Computed values

Formula & Space group & System & Theory & Remark & Result \\
\hline
bare (010) β-Ga$_{2}$O$_{3}$ & - & surface Ga atom (bonded to 3 O, and to O of the adsorbate; level with the adsorbate-free surface's top heavy atom) beside reacted AlMe2(OiPr) (split into C4H10AlO (on Ga and O) and CH3 (on Ga)), 0.73 nm⁻² coverage & HSE06 ΔSCF on r²SCAN+rVV10 geometries & its lab check passed, but had no case like this; the surface is metastable, as it has a lower form; its calibration, in a metal, may not carry over; other products may be lower & Ga 2p3/2 binding energy (referenced to the vacuum level of the adsorbate-free surface, calibrated to one measured line) 1123.62 eV \\
monoclinic zirconium(IV) oxide & - & Ag on the Zr site (Ag$_\text{Zr}$), charge 0, spin 1/2, about C1 symmetry, nucleus: O with 2 Zr at 2.08 to 2.12 Å and 1 O at 2.36 Å, with the most spin & HSE06 & a lower, rearranged state exists & isotropic part of the ¹⁷O hyperfine tensor -44.3 MHz; electron–nuclear dipolar coupling constant T for ¹⁷O (A∥ = A$_{iso}$ + 2T) -119 MHz; C$_{Q}$(¹⁷O) -13.3 MHz; EFG asymmetry parameter η 0.26; Voronoi spin population of the atom 0.787 electrons; s-orbital spin population in the atom's PAW sphere 0.011 electrons \\
amorphous MgSiO3 & - & reaction Si-O + HCl → Si-Cl + H-O of one molecule with one Si-O bond, at one 1.57 Å bond picked for a low transition state, with the attacked Si bonded to 4 O, and the leaving O to 1 Si and 1 Mg at an angle of 117° to the bond & r²SCAN+rVV10 & this method missed its lab check on reaction energies; a learned potential made the glass; other bonds change too; the search is unsure in glasses with a metal; the molecule splits at another bond first; the attacked bond doesn't fully break & reaction free energy ΔG (T = 25 °C, p = 1 bar for each gas) 1.75 eV; reaction free energy ΔG (T = 400 °C, p = 1 bar for each gas) 2.37 eV; reaction free energy ΔG (T = 900 °C, p = 1 bar for each gas) 3.18 eV \\
GaF$_{3}$(01-12) + 1 GaF$_{3}$ unit & - & reaction Ga* + F* + HI(g) → GaI* + HF(g) at the added Ga atom (originally bonded to 6 F), simulation cell with a 2.01 nm² cross-section parallel to the surface & HSE06-D3(BJ)//r²SCAN+rVV10 & not checked against measurements & ligand uptake energy (negative = exothermic) -0.65 eV \\
wurtzite gallium mononitride & - & pair made of Cd on the Ga site and Cd on the Ga site (Cd$_\text{Ga}$–Cd$_\text{Ga}$), charge -1, spin 1/2, about Cs symmetry, nucleus: Ga with 4 N at 1.92 to 1.96 Å, 5.04 Å from the atom with the most spin, mean of 2 alike & HSE06 & the isotropic part lacks core polarization & isotropic hyperfine parameter a(⁶⁹Ga) -10.2 MHz; axial hyperfine coupling constant b of ⁶⁹Ga (with A∥ = a + 2b) 1.06 MHz \\
Si diffusion along the Σ13 (431)[-111] symmetric tilt grain boundary in bcc Mo & - & - & RPBE & the same calculation in r2SCAN missed its lab check & total activation energy for diffusion along [-111] 1.64 eV; total activation energy for diffusion along [2-57] 2.79 eV; minimum activation energy over directions, referenced to bulk diffusion -2.15 eV; activation energy in the easiest direction minus the bulk value, plus the segregation energy -2.85 eV \\
amorphous indium gallium zinc oxide with an atomic ratio of In:Ga:Zn = 1:3:6 & - & O atom (bonded to 1 In and 2 Ga; 3.62 Å from the defect) at an O vacancy (charge +2; the missing O was bonded to 1 Ga and 3 Zn; nearest metals Zn at 2.0 Å, Zn at 2.5 Å, Zn at 2.8 Å, Zn at 2.8 Å and Ga at 3.0 Å) & LAK on r²SCAN geometries & such values missed their lab check; a learned potential made the glass; includes a lasting rearrangement of the glass & ¹⁷O C_Q 4.84 MHz \\
amorphous InGaZnO4 with 6.9 OH per nm² & - & band of the bend of OH bonded to Hf and In (the lower in wavenumber of 2 such; one mode per cell) at the reacting site before the step O-HfCl3* + H2O → O-HfCl2(OH)* + HCl (earlier: HfCl4 binds at O-H and loses Cl as HCl), 1.2 nm² cell & rev-vdW-DF2 & such values missed their lab check in r2SCAN+rVV10; one small patch, and a learned potential made the glass; other bonds also changed, which the equation doesn't show & harmonic frequency 979 cm^-1 \\
gaseous Pt(PF3)4 & - & name: tetrakis(trifluorophosphine)platinum & binary-encounter-Bethe (BEB) theory on G0W0 levels//ωB97X-D3(BJ) & not checked against measurements & rate coefficient for ionization by electron impact (Maxwell–Boltzmann distribution, k_BT_e = 2 eV) 4.1e-16 m³/s; rate coefficient for ionization by electron impact (Maxwell–Boltzmann distribution, k_BT_e = 3 eV) 3.3e-15 m³/s; rate coefficient for ionization by electron impact (Maxwell–Boltzmann distribution, k_BT_e = 5 eV) 2.4e-14 m³/s; rate coefficient for ionization by electron impact (Maxwell–Boltzmann distribution, k_BT_e = 10 eV) 1.5e-13 m³/s \\
silicon carbodiimide nitride & Aea2 & Nb on the C site (Nb$_\text{C}$) & r²SCAN & the spin is unsure & Nb site-projected magnetic moment inside the PAW augmentation sphere, defect charge +2 -0.19 Bohr magnetons; Nb site-projected magnetic moment inside the PAW augmentation sphere, defect charge 0 0.07 Bohr magnetons; Nb site-projected magnetic moment inside the PAW augmentation sphere, defect charge -2 0.05 Bohr magnetons \\
Si$_{4}$O$_{5}$N$_{2}$/Si(001) & - & O atom (bonded to 2 Si at 1.60 to 1.61 Å with an angle of 153°; 3.2 Å from the defect's centre; 2.8 Å into the amorphous Si4O5N2 from the interface) at a Si dangling bond (backed by three Si, a model of the Pb1 centre) with added F (charge 0; 0.4 Å into the Si from the interface) in a stack & r²SCAN ΔSCF on HSE06 geometries & atoms' shifts narrowly missed their lab check; one small model of the interface & defect-induced shift in the O 1s binding energy of the same atom -0.08 eV \\
Hf$_{0.25}$Zr$_{0.75}$O$_{2}$ (Pca2₁) doped with Ti at 3.12% of the cation sublattice & - & fully relaxed (zero stress), one Zr$_{24}$Hf$_{7}$TiO$_{64}$ SQS realization, single ferroelectric domain, Voigt axes 1 ∥ long lattice vector and 3 ∥ P counted from fluorite & PBEsol & not checked against measurements & elastic tensor component C$_{11}$ 352 GPa; elastic tensor component C$_{22}$ 375 GPa; elastic tensor component C$_{33}$ 365 GPa; elastic tensor component C$_{23}$ 122 GPa; elastic tensor component C$_{13}$ 103 GPa; elastic tensor component C$_{12}$ 136 GPa \\
gaseous YCp2Br & - & name: bromobis(cyclopentadienyl)yttrium & ωB97M-V//ωB97X-D3(BJ) & - & C 2p weight in the hole orbital created by vertical ionization 73 %; Br 4p weight in the hole orbital created by vertical ionization 23 %; √⟨r²⟩ of the orbital emptied upon vertical ionization 2.8 Å \\
hydroxylated (-111) surface of monoclinic HfO$_{2}$ with 2.3 terminal OH/nm² and 2.3 bridging OH/nm² & - & band of the O-H stretch of OH bonded to Hf (one mode per cell) at the reacting site before the step O-H* + ZrCl4 → O-ZrCl3* + HCl, cell covering 1.3 square nanometres & rev-vdW-DF2 & not checked against measurements & out-of-plane IR intensity per cell 12 km/mol \\
[TiCl(OH)(H$_{2}$O)$_{4}$]²⁺/[TiCl(OH)(H$_{2}$O)$_{4}$]⁺ couple in aqueous solution & - & - & r²SCAN-D4/SMD//B3LYP-D4 with 12 explicit outer waters & the method's mean absolute error on like measurements is 0.30 V & standard half-cell reduction potential versus SHE -0.36 V \\
H adsorbed on clean Ag(111), coverage 3.5 nm⁻² & - & removal of one surface atom as Ag(g), simulation cell with a 0.86 nm² cross-section parallel to the surface & r²SCAN+rVV10 & not checked against measurements; an upper bound & lowest removal energy found among the sites, with any ligands supplied by the surface 3.87 eV \\